DFT results

RPBE//rev-vdW-DF2 predicts that CH2N* decomposition to HCN* + H* on the Si termination of C49-TiSi2(021) in the a < c < b cell setting (remark: not checked against measurements) has an energy of reaction with all species adsorbed separately of 0.28 eV.
ωB97M-V//r2SCAN+rVV10 predicts that the reaction O-H* + HfCp(NMe2)3 → O-Hf(C5H5)(NMe2)2* + HNMe2 (HfCp(NMe2)3 = (cyclopentadienyl)tris(dimethylamido)hafnium) at a full inhibitor layer of methanesulfonic acid (bound by MeSO3H + OH* → CH3SO3* + H2O; 3.4 per nm²), less one molecule per cell, on OH-terminated amorphous SiO2 (4.1 OH nm⁻²) (supercell area of 1.45 nm²) (remark: not checked against measurements; one patch of a glass that a learned potential made; the slab has a lower form) has a ΔE_rxn (separated reactants → separated products) of -0.75 eV.
r2SCAN+rVV10//rev-vdW-DF2 predicts that dissociation of adsorbed SiFCH3 into SiCH3* and F* on Si-terminated NiSi2(111) (remark: not checked against measurements) has an energy of reaction with all species adsorbed separately of -0.32 eV.
RPBE//r2SCAN+rVV10 gives the reaction CF3C2H4SH → C3H4F3S* + H* (by S-H scission) on bare tungsten(110) (supercell area of 1.13 nm²) (remark: not checked against measurements) a reaction energy to the adsorbed products, relative to the separated reactants of -2.22 eV.
rev-vdW-DF2//r2SCAN+rVV10 predicts that the etch step (*Ge)(*Si)(*SiH)SiH + H(g) → (*Ge)(*SiH)SiH2 + *Si• (H• breaking the Si-Si back bond; Ge in place of one of the site's Si neighbours) on Si(100)-(2×1), with one H on each dimer atom (1.18 nm² cell) (remark: not checked against measurements) has a product energy with respect to the separated reactants of -1.11 eV.
RPBE//rev-vdW-DF2 predicts that SiH3OC(CF3)(CHC(CF3)(O))_ad → hfac_ad + SiH3_ad at the copper (111) surface (hfac: hexafluoroacetylacetonate) (remark: not checked against measurements) has an energy of reaction with all species adsorbed separately of -0.61 eV.
optB88-vdW//rev-vdW-DF2 gives the reaction Al(CH3CH(CH2)CH3)2F* → Al(CH3CH(CH2)CH3)2* + F* on Al-terminated γ-TiAl(110) (remark: this method puts whole depositions too far uphill) an energy of reaction with all species adsorbed separately of 0.44 eV.
RPBE//rev-vdW-DF2 gives the dissociation of adsorbed HN(CH3)2 into adsorbed N(CH3)2 and H on Mo(111) (remark: not checked against measurements) an energy of reaction with all species adsorbed separately of -0.26 eV.
optB88-vdW//rev-vdW-DF2 gives the surface step SiH2I(ads) → SiHI(ads) + H(ads) on CsCl-structured RuSi(110) with mixed Ru/Si termination (remark: not checked against measurements) an energy of reaction with all species adsorbed separately of 0.31 eV.
rev-vdW-DF2//r2SCAN+rVV10 gives the reaction H* + H* → H2(g) (recombinative desorption) at neighbouring atoms of two dimers in one row (Si-H and Si-H) on H-covered Si(001)-2×1, with one As atom as the first atom's partner in its dimer (bare As (no H), cell area 2.36 nm²) (remark: not checked against measurements) a ΔE to the non-interacting products (reaction energy) of 2.25 eV, a ΔE_rxn (adsorbed products, before desorption) of 2.17 eV and an energy needed to release the adsorbed product into the gas phase of 0.08 eV.
RPBE//rev-vdW-DF2 predicts that SiClCH2CHCH2* → SiCH2CHCH2* + Cl* on Ni/Si-terminated NiSi(111) (remark: not checked against measurements; the surface itself rearranges; a pose that displaces a surface atom is lower) has an energy of reaction with all species adsorbed separately of -0.20 eV.
rev-vdW-DF2//r2SCAN+rVV10 gives the reaction O-H* + Ru(tmm)(CO)3 → O-Ru(CO)3(tmm·H)* (Ru(tmm)(CO)3 = tricarbonyl(trimethylenemethane)ruthenium) at a full inhibitor layer of butanethiol (bound by BuSH + OH* → C4H9S* + H2O; 3.3 per nm²) on OH-terminated amorphous HfO2 (6.7 OH nm⁻²) (supercell area of 1.19 nm²) (remark: not checked against measurements; one patch of a glass that a learned potential made) a reaction energy to the adsorbed products, relative to the separated reactants of 1.01 eV.
rev-vdW-DF2 gives the reaction CH2CH(CH)O* + O* → CHCH(CH)O* + OH* on Ir(211) (remark: not checked against measurements) an energy of reaction with all species adsorbed separately of -0.12 eV.
PBE0-D3(BJ) on r2SCAN+rVV10 geometries gives the reaction Si-CH3 + NH3 → Si-NH2 + CH4 of one molecule with one Si-CH3 bond in porous organosilicate glass (SiCOH) with two methyl groups to three Si (modelled as Si27C18O45H54) (at one 1.84 Å bond picked as typical, with the attacked Si bonded to 3 O and 1 C, and the leaving C to 3 H and 1 Si at angles of 109°, 111° and 112° to the bond) (remark: the same calculation in r2SCAN+rVV10 missed its lab check on reaction energies; the glass is a bond-switching model) a net reaction energy (zero at infinitely separated molecule and glass, byproduct evolved as free gas, exothermic negative) of -0.59 eV.
RPBE//r2SCAN+rVV10 predicts that the etch step *RhF2 + *F → RhF3(g) (the Rh is an adatom, and takes F from the terrace) on Rh(111) with 9.1 F/nm² on the terrace (cell area 0.99 nm²) (remark: not checked against measurements; its electronic state is in doubt; r2SCAN+rVV10's magnetism here may be an artefact) has a surface reaction energy before product desorption of -0.04 eV and a ΔEr to the lowest-energy adsorbed product found of -0.61 eV.
PBE0-D3(BJ) on r2SCAN+rVV10 geometries predicts that the reaction Hf-N + HF → Hf-F + H-N of one molecule with one Hf-N bond in amorphous Hf2Si2O5N2 (at one 2.21 Å bond picked as typical, with the attacked Hf bonded to 5 O and 1 N, and the leaving N to 1 Si and 3 Hf at angles of 99°, 104° and 120° to the bond) (remark: the same calculation in r2SCAN+rVV10 missed its lab check on reaction energies; a learned potential made the glass; other bonds change too; the search is unsure in glasses with a metal; the molecule splits at another bond first; the attacked bond doesn't fully break) has a net reaction energy E_rxn (reference: molecule in vacuum and empty glass matrix, negative values favorable) of -0.50 eV.
rev-vdW-DF2 gives the elementary step CCHC(C)O* + * → CHC* + CCO* on Ru(10-11) (remark: not checked against measurements) an energy of reaction with all species adsorbed separately of -0.35 eV.
rev-vdW-DF2//r2SCAN+rVV10 predicts that the reaction AcOH → OAc* + H* (by O-H scission; AcOH = acetic acid) on Cu2O(100) with 5.6 bridging OH per nm² (a model of copper's native oxide) (1.43 nm² cell) (remark: not checked against measurements) has a reaction energy to the adsorbed products, relative to the separated reactants of -0.37 eV.
rev-vdW-DF2//r2SCAN+rVV10 gives the reaction Cl* + H* → HCl(g) (recombinative desorption) at two neighbouring rebonded atoms at a step's foot (Si-Cl and Ge-H) on Cl-covered Si(001)-(2×1) with rebonded SB step edges, apart from the reacting sites (surface supercell of 4.73 nm²) (remark: not checked against measurements) a ΔE to the non-interacting products (reaction energy) of 2.69 eV, a ΔE_rxn (adsorbed products, before desorption) of 1.98 eV and an energy needed to release the adsorbed product into the gas phase of 0.70 eV.
optB88-vdW//rev-vdW-DF2 predicts that the reaction Si3H8* + F* → SiH3SiH2SiH2* + HF* on Si-terminated MnP-type RhSi(011) (axes b < a < c) (remark: not checked against measurements) has an energy of reaction with all species adsorbed separately of 0.51 eV.
optB88-vdW//rev-vdW-DF2 predicts that AlH* → Al* + H* on Co(0001) (remark: this method puts whole depositions too far uphill) has an energy of reaction with all species adsorbed separately of -0.06 eV.
optB88-vdW//rev-vdW-DF2 predicts that the dissociation of adsorbed CH3N(C)CH2CCH2 into adsorbed CH3N(C)CH2CCH and H on Ni(111) (remark: not checked against measurements) has an energy of reaction with all species adsorbed separately of -0.68 eV.
rev-vdW-DF2//r2SCAN+rVV10 gives the reaction Ru(tmm)(CO)3 → Ru(tmm)(CO)2* + CO* (and then CO leaves to the gas; Ru(tmm)(CO)3 = tricarbonyl(trimethylenemethane)ruthenium) on OH-terminated disordered RuO2 layer on Ru(0001) at 3.8 OH/nm², modelling native ruthenium oxide (supercell area of 1.57 nm²) (remark: not checked against measurements; its electronic state is in doubt; one patch of a glass that a learned potential made) an energy change from isolated reactants to adsorbed products, surface annealed of -0.29 eV, a ΔE_rxn (separated reactants → separated products, surface annealed) of 0.92 eV and an energy cost of desorbing the volatile by-product of 1.21 eV.
r2SCAN+rVV10 predicts that the reaction O-H* + MoOF4 → O-MoOF3* + HF at a full inhibitor layer of bis(dimethylamino)dimethylsilane (bound by SiMe2(NMe2)2 + H* → SiC4H12N* + C2H7N; 1.8 per nm²) on amorphous Al2O3 with 7.2 OH per nm² (1.11 nm² cell) (remark: not checked against measurements; one patch of a glass that a learned potential made; the slab has a lower form) has a reaction energy to the adsorbed products, relative to the separated reactants of -1.22 eV and a ΔE_rxn (separated reactants → separated products) of -1.05 eV.
rev-vdW-DF2 gives the dissociation of Ta(NH2)F5* into Ta(NH)F5* and H* on N-terminated ε-TaN(10-11) (remark: this method puts whole depositions too far uphill; a bond is so stretched that an adsorbate may be little more than its pieces) an energy of reaction with all species adsorbed separately of -1.28 eV.
rev-vdW-DF2 predicts that the elementary step Mo(OH)N* → MoON* + H* on β-Mo2N(001) (Mo/N termination) (remark: this method puts whole depositions too far uphill) has an energy of reaction with all species adsorbed separately of -0.25 eV.
optB88-vdW//rev-vdW-DF2 gives the step in which adsorbed MoF5 and adsorbed SiCl3 react to give adsorbed MoF4 and adsorbed SiCl3F on Si-terminated Mo3Si(110) (remark: this method puts whole depositions too far uphill; a bond is so stretched that an adsorbate may be little more than its pieces) an energy of reaction with all species adsorbed separately of 0.10 eV.
rev-vdW-DF2 predicts that the reaction CN* → C* + N* on Al-terminated θ-CuAl2(001) (remark: not checked against measurements; the surface itself rearranges) has an energy of reaction with all species adsorbed separately of -0.84 eV.
rev-vdW-DF2 gives dissociation of adsorbed AlCl2 into AlCl* and Cl* on Al-terminated RuAl(100) (remark: this method puts whole depositions too far uphill) an energy of reaction with all species adsorbed separately of 0.10 eV.
optB88-vdW//rev-vdW-DF2 gives the reaction SiH3SiH2SiH2* → SiH3SiH2* + SiH2* on Ni-terminated δ-Ni2Si(100) (axes b < a < c) (remark: not checked against measurements; an adsorbate has partly split; a bond is so stretched that an adsorbate may be little more than its pieces) an energy of reaction with all species adsorbed separately of -0.20 eV.
RPBE//rev-vdW-DF2 gives the reaction W(N(CH3)2)* → W(CH3NCH2)* + H* on Si-terminated tetragonal WSi2(112) (remark: this method puts whole depositions too far uphill) an energy of reaction with all species adsorbed separately of -0.02 eV.
rev-vdW-DF2 on r2SCAN+rVV10 geometries predicts that the reaction Si-N + NH3 → Si-NH2 + H-N of one molecule with one Si-N bond in amorphous Si2N2O (mean over 3 typical bonds) (remark: the same calculation in r2SCAN+rVV10 missed its lab check on reaction energies; a learned potential made the glass; at some sites the attacked bond doesn't fully break) has a net reaction energy E_rxn (reference: molecule in vacuum and empty glass matrix, negative values favorable) of 1.67 eV.